DFT results

In7P5Te3(10-14) (R3m, No. 160) | r2SCAN+rVV10 | surface energy per unit area 0.65 J m⁻²
Li4Sc3Zr7Ir8Cu3Sn6Sb4(0 0 1) (Cm, No. 8) | r2SCAN meta-GGA (remark: may be polar) | surface energy per unit area 1.59 J m⁻²
HgBe3Te4(1 1 1) (I-42m, No. 121) | r2SCAN+rVV10 (remark: may be polar) | surface energy per unit area 0.64 J m⁻²
ScHf3N4Te2 (P-3m1), (0001) surface | r2SCAN meta-GGA | surface energy per unit area 0.45 J m⁻²
Ti2Mo5Bi2(0 0 1) (I4/mmm, No. 139) | rev-vdW-DF2 | surface energy per unit area 0.28 J m⁻²
Pt5Ge(0001) (P-3m1, No. 164) | r2SCAN+rVV10 | surface energy per unit area 1.67 J m⁻²
lanthanum hafnate pyrochlore(3 3 1) | r2SCAN meta-GGA (remark: may be polar) | surface energy per unit area 1.42 J m⁻²
KSrBiMoO6(3 1 0) (Pna21, No. 33) | r2SCAN meta-GGA | surface energy per unit area 0.43 J m⁻²
K5SnO3(0 0 1) (C2/m, No. 12) | r2SCAN+rVV10 | surface energy per unit area 0.14 J m⁻²
Mg15Hf16GeN32(1 0 0) (P-4m2, No. 115) | r2SCAN meta-GGA | surface energy per unit area 1.24 J m⁻²
Ti8Ga2C4Bi3 (R3), (0001) surface | r2SCAN meta-GGA | surface energy per unit area 0.06 J m⁻²
Ca7MgZn8O16(1 0 1) (P1, No. 1) | r2SCAN meta-GGA | surface energy per unit area 1.03 J m⁻²